DFT results

Sn5Cu3Ba2(010) (#72) was studied in r2SCAN, where its surface energy equals 0.67 J/m².

Within Boltzmann equation in the hybrid HSE06, ScAsTe (#62) is found to have a share of the lattice thermal conductivity that is tunnelling between modes at 300 K by the Boltzmann equation in HSE06 of 3.23 %, a ratio of the best direction's lattice thermal conductivity to the worst's at 300 K by the Boltzmann equation in HSE06 of 1.59, a lattice thermal conductivity in its worst direction at 300 K by the Boltzmann equation in HSE06 of 4.07 W/(m K), a mean width of the phonons, as a share of their frequency, in HSE06 at 300 K of 1.0 % and a mean lattice thermal conductivity in HSE06 at 300 K of 5.12 W/(m K).

In2Ir2Sr (#139) was studied in r2SCAN+rVV10, where its density equals 10.51 g/cm³, its energy above competing phases equals 12 meV/atom, its cohesive energy equals 4.88 eV/atom and its states at Fermi level equals 0.39 per eV per atom.

CsCl-type CoFe was studied in PBEsol, where its mean spin polarisation of a current that phonons alone scatter equals 94 %, its largest spin polarisation along any direction of a current that phonons alone scatter equals 94 %, its size of the mean spin polarisation of a current that phonons alone scatter equals 94 % and its phonon-limited resistivity at 300 K along the best direction equals 2.44 μΩ cm.